beta-magnesium silver antimonide, mobile electrons | HSE06 + spin-orbit coupling | Seebeck coefficient at 900 K (doping 1e+18 per cm³) 15 μV/K | Seebeck coefficient at 900 K (doping 1e+19 per cm³) 15 μV/K | Seebeck coefficient at 900 K (doping 1e+20 per cm³) 13 μV/K | Seebeck coefficient at 900 K (doping 1e+21 per cm³) -21 μV/K
Ba4HfRu3O12 (R-3m, #166) | r²SCAN | mean phonon frequency (Ba) 93 cm-1 | mean phonon frequency (Hf) 160 cm-1 | mean phonon frequency (Ru) 264 cm-1 | mean phonon frequency (O) 392 cm-1
AuScO2 (R-3m, #166), T = 300 K | r²SCAN | frequency below which heat is carried (50%) 85 cm-1 | frequency below which heat is carried (90%) 249 cm-1
ZnCoFe4O8 (F-43m, #216) | r2SCAN+U | energy above hull 6 meV/atom | density 5.23 g/cm³